First-principles data

Formula	Space group	Case	Method	Remark	Result
CdSiAsP	P-4, #81	superlattice, 2/2 stacking	r2SCAN	-	harmonic mean of the directional hole effective masses 0.242 m₀
RbScSe2	R3m, #160	-	HSE06	-	harmonic mean of the directional hole effective masses 0.473 m₀
CsScO2	R-3m, #166	-	OFR2	-	harmonic mean of the directional hole effective masses 1.054 m₀
Mg4ZnHgAs4	P3m1	1 + 1 superlattice	r2SCAN	-	harmonic mean of the directional hole effective masses 0.257 m₀; median optical excitation energy 3.523 eV
BaMgPH	P3m1, #156	-	WC	-	harmonic mean of the directional hole effective masses 0.557 m₀
PbCdSTe	R3m	-	r2SCAN	-	harmonic mean of the directional hole effective masses 0.521 m₀
V2CoIrNi2Si6	Pc	2 + 2 superlattice	PBEsol	doubtful: the gap is so narrow that the bands may be inverted	harmonic mean of the directional hole effective masses 2.567 m₀
Pb2Sn4S4TeSe	Cm, #8	superlattice, 2/2 stacking	r2SCAN	-	harmonic mean of the directional hole effective masses 0.360 m₀
Mg2ZrTiO6	R3, #146	superlattice, 1/1 stacking	r2SCAN	doubtful	harmonic mean of the directional hole effective masses 3.015 m₀
InCl (indium(I) chloride)	Fm-3m, #225	-	r2SCAN	-	harmonic mean of the directional hole effective masses 0.297 m₀
LiBaCaCuO4	Pmmm, #47	superlattice, 1/1 stacking	r2SCAN	-	harmonic mean of the directional hole effective masses 1.033 m₀
Sc2SeSF2	Pmm2	3 + 3 superlattice	HISS+SOC	-	harmonic mean of the directional hole effective masses 0.489 m₀
RbCsKCu3P2	R-3m, #166	superlattice, 2/2 stacking	r2SCAN	-	harmonic mean of the directional hole effective masses 1.161 m₀
NaLiCa2Cl6	R3, #146	superlattice, 1/1 stacking	r2SCAN	-	harmonic mean of the directional hole effective masses 1.437 m₀
LaYZn2As2O2	P4mm, #99	superlattice, 1/1 stacking	r2SCAN+rVV10	-	harmonic mean of the directional hole effective masses 0.349 m₀; median optical excitation energy 4.426 eV
Ba2SrMgSe2S2	Pm, #6	superlattice, 1/1 stacking	PBEsol	-	harmonic mean of the directional hole effective masses 0.446 m₀
PNBr2	Cmc2_1, #36	-	HSE06+D3	-	harmonic mean of the directional hole effective masses 2.017 m₀
YLuH2ClI3	P3m1, #156	superlattice, 1/1 stacking	r2SCAN+rVV10	-	harmonic mean of the directional hole effective masses 1.317 m₀
ordered AlSb0.5As0.5	P-42_1m, #113	superlattice, 2/2 stacking	EV93	-	harmonic mean of the directional hole effective masses 0.331 m₀; median optical excitation energy 4.168 eV
BaSrIn2Sn2H2	Pc, #7	superlattice, 2/2 stacking	PBEsol	-	harmonic mean of the directional hole effective masses 0.086 m₀
LiTaO2	P6_3/mmc, #194	-	r2SCAN	-	harmonic mean of the directional hole effective masses 0.666 m₀
ordered Si0.5Ge0.5O2	P2_1, #4	superlattice, 4/4 stacking	PBEsol	-	harmonic mean of the directional hole effective masses 3.147 m₀
Al2SeSCl2	Pm	-	r2SCAN+D3(BJ)	doubtful	harmonic mean of the directional hole effective masses 0.894 m₀
NbSe2H	R3m, #160	-	LDA	-	harmonic mean of the directional hole effective masses 1.341 m₀